Simulation summary

| compound | space group | method | result |
|---|---|---|---|
| La3AgAu3Sn4 | Cm | PET-MAD-S 1.6 (machine-learned potential) | shear modulus (Hill average) 31.10 GPa; Young's modulus (Hill average) 80.92 GPa; highest zone-centre vibration of the computed cell 169.2 cm⁻¹; energy of mixing from La3Ag4Sn4 and La3Au4Sn4 in the C2/m structure -5.771 meV/atom |
| CdSnSi2O7 | C2 | MACE-MPA-0 (machine-learned potential) | shear modulus (Hill average) 60.36 GPa; Young's modulus (Hill average) 159.1 GPa; highest zone-centre vibration of the computed cell 1027 cm⁻¹; Poisson's ratio (Hill average) 0.318; longitudinal speed of sound in a polycrystal 6.816 km/s; transverse speed of sound in a polycrystal 3.519 km/s |
| Sr2HfZrO6 | C2/m | MACE-MPA-0 (machine-learned potential) | shear modulus (Hill average) 83.61 GPa; Young's modulus (Hill average) 212.4 GPa; highest zone-centre vibration of the computed cell 762.6 cm⁻¹; energy of mixing from SrHfO3 and SrZrO3 in the Imma structure 1.079 meV/atom; Poisson's ratio (Hill average) 0.271; longitudinal speed of sound in a polycrystal 6.477 km/s |
| CoCu | #12 | MEAM (force field) | shear modulus (Hill average) 70.37 GPa; Young's modulus (Hill average) 185.8 GPa; Poisson's ratio (Hill average) 0.320; longitudinal speed of sound in a polycrystal 5.515 km/s; transverse speed of sound in a polycrystal 2.838 km/s; elastic Debye temperature 417.5 K |
| CuSnP2 | I-42d | PET-OMAD-S (machine-learned potential) | shear modulus (Hill average) 12.06 GPa; Young's modulus (Hill average) 34.43 GPa; elastic constant C11 84.01 GPa; elastic constant C12 78.37 GPa; elastic constant C13 73.45 GPa; elastic constant C33 97.06 GPa |
| CdHg2Zn2Te5 | Cm | PET-OMat-S (machine-learned potential) | shear modulus (Hill average) 16.25 GPa; Young's modulus (Hill average) 42.46 GPa; Poisson's ratio (Hill average) 0.306; longitudinal speed of sound in a polycrystal 3.032 km/s; transverse speed of sound in a polycrystal 1.603 km/s; elastic Debye temperature 165.2 K |
| ordered In0.6Ga0.4P0.6As0.4 | #160 | MACE-MPA-0 (machine-learned potential) | shear modulus (Hill average) 27.59 GPa; Young's modulus (Hill average) 72.01 GPa; elastic constant C11 104.7 GPa; elastic constant C12 41.68 GPa; elastic constant C13 36.06 GPa; elastic constant C33 117.5 GPa |
| ordered In0.5Ga0.5Se | #160 | PET-OMAD-S+D3(BJ) (machine-learned potential) | shear modulus (Hill average) 19.96 GPa; Young's modulus (Hill average) 50.47 GPa; elastic constant C11 79.86 GPa; elastic constant C12 28.30 GPa; elastic constant C13 16.23 GPa; elastic constant C33 51.21 GPa |